DFT results

Formula & Space group & Case & Theory & Remark & A$_{iso}$(⁸⁹Y) [MHz] & ⁸⁹Y dipolar hyperfine coupling constant T (A∥ = A$_{iso}$ + 2T) [MHz] \\
\hline
cubic Y2O3 & Ia-3 & Fe on Y's site, charge +1, spin 2, on the Y site with 6 O at a mean 2.28 Å, about Ci symmetry, nucleus: Y with 6 O at 2.22 to 2.39 Å, 3.43 Å from the atom with the most spin, mean of 2 alike & r2SCAN on HSE06 geometries & hardly checked against measurements for such a metal; the isotropic part lacks core polarization & -1.88 & -0.29 \\